Q: What does GGA-PBEsol give for a neutral missing Ga atom (v_Ga) (site 1 of 4) in Ga₂AlPAs₂ (P3m1) (periodic cell with 48 atoms) (remark: doubtful)?
A: The total spin magnetic moment of the cell is 0.979 μ_B.

Task: estimate the r²SCAN result for a Li dopant on a Ge site (Li_Ge) in Zr₃GeO₈ (I4̄2m) (1-in-4 replacement).
Answer: total spin magnetic moment of the cell 3 μ_B and largest local magnetic moment (spin contribution) 0.479 μ_B

Task: estimate the mBEEF result for a Ni dopant on a Be site (Ni_Be) in bromellite (beryllium monoxide) (1-in-36 replacement).
Answer: total spin magnetic moment of the cell 2 μ_B and largest local magnetic moment (spin contribution) 1.608 μ_B

Task: estimate the r²SCAN+rVV10 result for S substituting for P (site 2 of 5) in In6AlP5Sb2 (R3m) (5% S) (remark: doubtful).
Answer: total spin magnetic moment of the cell 0.185 μ_B and largest local magnetic moment (spin contribution) 0.019 μ_B

Task: estimate the r²SCAN+rVV10 result for a Rh dopant on a Hf site (Rh_Hf) in baddeleyite-type hafnium(IV) oxide (1-in-8 replacement).
Answer: total spin magnetic moment of the cell 1 μ_B and largest local magnetic moment (spin contribution) 0.502 μ_B

Q: What does GGA-PBEsol give for a Hg dopant on a Li site (Hg_Li) in LiLuC₂O₆ (R3̄) (1-in-4 replacement)?
A: The total spin magnetic moment of the cell is 1 μ_B and the largest local magnetic moment (spin contribution) is 0.300 μ_B.

Q: What does r²SCAN give for Hf substituting for Y in La2Y2Lu2O9 (P-3m1) (1 in 6) (remark: doubtful: two programs disagree under PBEsol)?
A: The total spin magnetic moment of the cell is 1 μ_B.

Task: estimate the GGA-PBEsol result for a neutral missing Al atom (v_Al) in InAl₂NP₂ (Imm2) (periodic cell with 30 atoms).
Answer: total spin magnetic moment of the cell 1 μ_B and largest local magnetic moment (spin contribution) 0.201 μ_B

Task: estimate the r²SCAN result for a Te dopant on a Br site (Te_Br) in Sc₂S₂BrI (Pmm2) (1-in-4 replacement).
Answer: total spin magnetic moment of the cell 1 μ_B and largest local magnetic moment (spin contribution) 0.443 μ_B

Task: estimate the r²SCAN result for a neutral As vacancy (site 6 of 6) in In3Ga4PAs6 (R3m) (42-atom cell) (remark: doubtful: the moment doesn't fit the electron count, so bands are partly filled on this k-mesh).
Answer: total spin magnetic moment of the cell 0.833 μ_B and largest local magnetic moment (spin contribution) 0.080 μ_B

Q: What does r²SCAN+rVV10 give for a neutral O vacancy (site 1 of 5) in CrPO5 (Cc) (28-atom cell)?
A: The total spin magnetic moment of the cell is 6 μ_B and the largest local magnetic moment (spin contribution) is 2.270 μ_B.

Q: What does GGA-PBEsol give for a neutral missing Sb atom (v_Sb) (2-fold site) in CsRbSb₂S₄ (C2) (periodic cell with 32 atoms) (remark: doubtful)?
A: The total spin magnetic moment of the cell is 0.327 μ_B and the largest local magnetic moment (spin contribution) is 0.029 μ_B.